First-principles data

According to PET-OMAD-S+D3(BJ) (machine-learned potential), Ba3As2Bi (P-62m) has an elastic constant C44 of 19.63 GPa, a Poisson's ratio (Hill average) of 0.315, a longitudinal speed of sound in a polycrystal of 3.033 km/s, a transverse speed of sound in a polycrystal of 1.577 km/s and an elastic Debye temperature of 159.0 K.
At the Stillinger-Weber (force field) level, Cd₅Hg₃S₈ (No. 156) shows an elastic constant C44 of 30.92 GPa, a Poisson's ratio (Hill average) of 0.272, a longitudinal speed of sound in a polycrystal of 4.304 km/s, a transverse speed of sound in a polycrystal of 2.409 km/s and an elastic Debye temperature of 273.2 K.